tetragonal Pt4In in I4/m, no. 87 was studied in PET-OMAD-S (machine-learned potential), where its compression modulus equals 212 GPa.
Within PBE0, monoclinic BS2 in P21/c, no. 14 is found to have a computed widest DOS gap near the Fermi level EF of 3.994 eV and a computed HOMO-LUMO energy gap ΔEHL of 3.994 eV.
Within r²SCAN, a neutral Sb vacancy (site 4 of 6) in InAl5Sb6 in P3m1 (48-atom cell, from the pure elements) is found to have an energy of formation of 3.81 eV.
The neutral Pd_{Mn} defect in L12 MnPd3 in Pm-3m, no. 221 (32-atom host supercell) was studied in PBEsol+DMFT, where its largest long-lived d-shell local moment in the paramagnetic state equals 4.130 μB and its maximum short-time (τ = 0) d-shell moment equals 4.206 μB.
Within r²SCAN, rhombohedral CaHgO2(11-20) surface in R-3m, no. 166 (7.1 Å thin film) is found to have an ionization potential (IP) of 5.09 eV.
Within TASK, Ti4TaNb3Ru8 in R-3m is found to have a near-Fermi-level density of states (DOS, window half-width ≈ 0.4 eV) of 1.028 states/eV per atom.
monoclinic Y3Mn2Ge7 in P2/m, no. 10 was studied in PBEsol+DMFT, where its largest long-lived d-shell local moment in the paramagnetic state equals 0.478 μB and its maximum short-time (τ = 0) d-shell moment equals 1.996 μB.
Within r²SCAN, the Ta_{Nb} defect in orthorhombic NbMoB2 in Amm2, no. 38 (1/7 substitution) is found to have a substitutional energy of -0.02 eV.
A film, in (10-10) orientation, of Y3Pt2AuZn3 (approximately 13 Å thick) was studied in r²SCAN, where its work function φ equals 3.37 eV.
trigonal NiAuIn2(10-10) surface in P-3m1, no. 164 (10.8 Å thin film) was studied in HSE, where its near-Fermi-level density of states (DOS, window half-width ≈ 0.2 eV) equals 0.377 states/eV per atom.
A film, in (110) orientation, of TiPt (around 8 angstroms thick, outermost platinum swapped out for gold) was studied in HSE, where its near-Fermi-level density of states (DOS, window half-width ≈ 0.2 eV) equals 0.454 states/eV per atom.
Within HSEsol, tetragonal Pd5Sn7 in I4mm, no. 107 is found to have a near-Fermi-level density of states (DOS, window half-width ≈ 0.4 eV) of 0.286 states/eV per atom.
monoclinic CdZn2O3(010) surface in Cc, no. 9 (10.1 Å thin film) was studied in GGA-PBEsol, where its ionization potential (IP) equals 5.68 eV.
orthorhombic Sc6PtCu5(010) surface in Cmmm, no. 65 (13.6 Å thin film) was studied in HSE, where its computed VBM–CBM gap equals 0.00 eV.
The neutral V_{Au} defect (site 2 of 3) in tetragonal Zr4Au3In in P4/mmm, no. 123 (32-atom host supercell) was studied in r²SCAN, where its near-Fermi-level density of states (DOS, window half-width ≈ 0.4 eV) equals 0.948 states/eV per atom.
Within GGA-PBEsol, tetragonal Au4Ag in I4/mmm, no. 139 is found to have a near-Fermi-level density of states (DOS, window half-width ≈ 0.4 eV) of 0.251 states/eV per atom.